First-principles data

| compound | symmetry | functional | result |
|---|---|---|---|
| CoZn2Sn | P42/mnm, No. 136 | PBEsol | mass per unit volume 7.68 g/cm³; formation energy with respect to competing phases 97 meV/atom; total density of states (TDOS) at EF 0.33 per eV per atom |
| CsGeI3 | R3m | r2SCAN | G 7 GPa; elastic modulus (E) 16 GPa |
| Mn2HgCd | I4/mmm, No. 139 | r2SCAN | magnetic moment 0.00 μ_B/atom |
| MoFe3Au3ZnSn | P4mm, No. 99 | r2SCAN | cell volume per atom 16.3 Å³ per atom |
| ZnTi2GeS6 | Imma, No. 74 | r2SCAN | magnetic moment 0.00 μ_B/atom |
| InHfPSe6 | P-1, No. 2 | r2SCAN+rVV10 | calculated minimum direct energy gap 1.38 eV |
| ScVCoB6 | Pbam | the RPA on the bulk modulus (on r2SCAN's orbitals) | random phase approximation (RPA) bulk modulus B 242 GPa |
| NbPO5 | C2/c, No. 15 | a fit to the RPA's screening (on r2SCAN's bands) | screening parameter μ 1.38 Å⁻¹ |